optB88-vdW//rev-vdW-DF2 predicts that Ni(CH3C(O)CHC(CH2)O)(acac) adsorbed on Al-terminated NiAl(100) (acac: acetylacetonate) (remark: the same calculation in rev-vdW-DF2 missed its lab check; some starts fell apart, so it may be short-lived) has a ΔEf [Ni(s), CH4(g), H2O(g), H2(g) reference] of 3.89 eV. a mean-field microkinetic model on r2SCAN+rVV10//rev-vdW-DF2 (worse than guessing on published processes) predicts that thermal ALD of Ir on Ir(100) from Ir(CH2CHCH2)(CO)3, then O2 (doses: 10 Pa for 2 s then 100 Pa for 10 s, with 5 s purges) (remark: this model missed its lab check; the precursor already loosens a ligand as it lands; the model has no sink for the precursor's carbon, so any that stays limits growth; unlimited, CVD-like growth from an endless supply of gas, with solid C favoured) has a net growth per cycle (GPC) of Ir at 400 °C of 45 atoms/nm². PBE0-D3(BJ)/SMD//B3LYP-D4 gives HF2⁻-induced Si–Si cleavage of Si(SiH3)(OH)2-SiH3 in water (cluster model for Si) (2 additional explicit H₂O, etchant at 1 mol L⁻¹, associative reaction path) (remark: this method missed its lab check; in ωB97M-V/SMD it lies below a neighboring minimum, so is no barrier from that side) a ΔG‡ of TS3 (step with 3 H transfers) with respect to the separated reactants at 25 °C of 30.9 kJ/mol. rev-vdW-DF2//r2SCAN+rVV10 predicts that the reaction 1/2 Cl2(g) → Cl(surface) on initially bare Si0.5Ge0.5(100), with buckled dimers (p(2×2)), after adsorbing 6.5 Cl per nm² (1.23 nm² cell) (remark: r2SCAN+rVV10 missed its lab check on metals; one random arrangement of the alloy) has an average reaction energy from zero to this coverage of -2.25 eV and a coverage-averaged reaction energy, 4.9 nm⁻² → this coverage of -2.16 eV. r2SCAN predicts that a Zn atom (bonded to 4 O; 3.55 Å from the defect) at interstitial H (charge -1; as a hydroxyl; nearest metals Ga at 2.4 Å, Ga at 2.6 Å, Ga at 2.9 Å, Zn at 3.0 Å and Ga at 3.1 Å) in amorphous Ga-Zn oxide (Ga:Zn = 2:1) (remark: not checked against measurements; a learned potential made the glass; metals trap two of the electrons; without the cell's charged background, about 0.2 eV higher per unit of positive charge; with the core hole its sign may differ) has a Zn 1s XPS binding energy shift (initial-state approximation) referenced to the mean of all Zn sites in the defect-free film of 0.26 eV and a defect-induced initial-state shift in the Zn 1s binding energy of the same atom of -0.01 eV. r2SCAN with half a core hole gives the O atom (of those within 4 Å) whose 1s level changes most at an O vacancy (charge +2) in amorphous In-Ga-Zn oxide (In:Ga:Zn = 4:2:3) (remark: such values missed their lab check; a learned potential made the glass; some sites aren't minima in HSE06; some sites include a lasting rearrangement of the glass) an O K-edge onset (σ = 0.25 Mb, 1 eV broadening, calibrated to expt. ZnO peak, avg. of 24 sites) of 531.67 eV, a minimum O K-edge absorption onset over 24 sites (cross-section threshold 0.25 Mb, 1 eV broadening, calibrated to the measured ZnO peak) of 530.54 eV, a maximum O K-edge absorption onset over 24 sites (cross-section threshold 0.25 Mb, 1 eV broadening, calibrated to the measured ZnO peak) of 533.24 eV, a 1σ(E_onset) for O K-edge absorption over 24 sites of 0.76 eV, a mean O K-edge absorption onset over the 5 sites bonded to 2 In, 1 Ga and 1 Zn (cross-section threshold 0.25 Mb, 1 eV broadening, calibrated to the measured ZnO peak) of 531.70 eV and an O K-edge onset for O bonded to 3 In (σ = 0.25 Mb, 1 eV broadening, calibrated to expt. ZnO peak, avg. of 3 sites) of 531.11 eV. PBEsol on HSE06 geometries predicts that Sc on Mg's site next to Sc on Mg's site in MgO (Fm-3m) (charge +1, spin 1/2, about D2h symmetry, nucleus: O with 6 Mg at 2.06 to 2.11 Å, 4.73 Å from the atom with the most spin, mean of 4 alike) has an isotropic ¹⁷O hyperfine constant A_iso of -1.43 MHz, an axial component of the ¹⁷O hyperfine tensor, (A∥ − A_iso)/2 of -0.10 MHz, a ¹⁷O CQ of 0.09 MHz and a Voronoi spin population of the atom of 0.001 electrons. r2SCAN on HSE06 geometries gives the B–H complex (B_In–H_i) in cubic indium monophosphide (F-43m) (charge 0, spin 1/2, about C3v symmetry, nucleus: P with 1 H at 1.94 Å and 3 In at 2.54 Å, with the most spin) (remark: this charge is never the stable one) a Voronoi spin population of the atom of 0.516 electrons. HSE06 predicts that Sc/P co-doped tetragonal Hf0.5Zr0.5O2 (P42/nmc) with 9.38% Sc and 9.38% P on the cation sites (0 GPa, Hf13Zr13Sc3P3O64 quasirandom supercell, single configuration) (remark: not checked against measurements; the tetragonal cell is distorted, and is tetragonal only on average; the cell is held, and may deform if free) has an ε∞ (mean) of 4.34. PBEsol at r2SCAN's lattice gives the C–C complex (C_Al–C_Al) in alpha-aluminum(III) oxide (R-3c) (q = -2, point group Ci) a C–C bond length at the defect of 1.314 angstrom. rev-vdW-DF2 gives the CH3 adsorbate on Ru(0001) precovered with acetylacetonate (acac) at an areal density of 2.5 nm⁻² (1.59 nm² cell, acac: acetylacetonate) a q_Bader(ads) of -0.29 e, a work function change upon adsorption, ΔΦ of 0.00 eV and a largest harmonic frequency of the adsorbed species of 2842 cm⁻¹. G0W0@ωB97X-D3(BJ)//ωB97X-D3(BJ) predicts that gaseous Ge(allyl)Cl3 (name: (allyl)trichlorogermane) has a binding energy of occupied level 1 counted down from the HOMO, degenerate levels counted once of 10.1 eV, a binding energy of occupied level 2 counted down from the HOMO, degenerate levels counted once of 11.9 eV, a binding energy of occupied level 3 counted down from the HOMO, degenerate levels counted once of 12.0 eV, a binding energy of occupied level 4 counted down from the HOMO, degenerate levels counted once of 12.5 eV, a binding energy of occupied level 5 counted down from the HOMO, degenerate levels counted once of 13.3 eV and a binding energy of occupied level 6 counted down from the HOMO, degenerate levels counted once of 13.8 eV. PBEsol gives a single W adatom at an A step (with a square microfacet) of Rh(111) (remark: the same calculation in r2SCAN+rVV10 missed its lab check on barriers; the adatom is metastable, as it's lower once it enters or rearranges the surface) an upper-terrace diffusion barrier (hopping) of 0.451 eV, an Ea for hopping along the step foot of 0.915 eV, an activation energy for hopping down over the step edge, starting at the upper edge of 1.451 eV, an Ehrlich–Schwoebel barrier for hopping (step-descent saddle energy minus terrace saddle energy) of 1.130 eV, an energy barrier for an adatom at the upper step edge to descend by exchange with a step-edge atom of 0.231 eV and an EES (exchange), descent saddle relative to terrace saddle of -0.091 eV. r2SCAN gives an H atom (neighbours In at 1.87 Å (which has 5 O), In at 1.94 Å (5 O), In at 2.33 Å (5 O); nearest O at 2.37 and 2.40 Å) at interstitial H (charge -1; as H on metal; nearest metals In at 1.9 Å, In at 1.9 Å, In at 2.3 Å, In at 3.0 Å and Zn at 3.6 Å) in amorphous In-Zn oxide (In:Zn = 5:1) (remark: such values missed their lab check, which had only other elements; a learned potential made the glass; usually not the lowest form at this charge) a quadrupolar coupling C_Q(²H) of -0.039 MHz and an electric field gradient asymmetry parameter of 0.75. LAK on r2SCAN geometries predicts that a Ga atom (neighbours O at 1.86, 1.87, 1.91 and 2.19 Å; H at 1.66 Å; nearest metal Zn at 3.03 Å; 1.66 Å from the defect) at an O vacancy holding one H (charge -1; as H on metal; the missing O was bonded to 2 In and 1 Zn; nearest metals In at 1.8 Å, In at 1.9 Å, Zn at 2.2 Å, Ga at 2.8 Å and Ga at 3.0 Å) in amorphous InGaZnO4 (remark: such values missed their lab check; a learned potential made the glass; the structure isn't a minimum in HSE06; it may ionize in a larger cell; metals trap two of the electrons, and in HSE06 such forms are almost never as stable as charge +1; the sign means little, as η is near 1) has a ⁷¹Ga quadrupole coupling constant (C_Q) of 10.2 MHz and an electric field gradient asymmetry parameter of 0.93. TASK on r2SCAN+rVV10 geometries gives a shorted capacitor of polar (Pca21) Hf0.5Zr0.5O2 (001) on Ti-ended TiN(111) and under Pd(111) (8 cation planes thick, ordered alloy, rock-salt TiN and fcc Pd strained to fit the film, abrupt single-domain model, polarization counted from cubic fluorite, polarized away from the top interface) (remark: not checked against measurements; the top electrode is strained by up to 5.4%; the film became distorted at an interface) an electric field across the film thickness (negative when opposing the polarisation) of -10.8 MV/cm.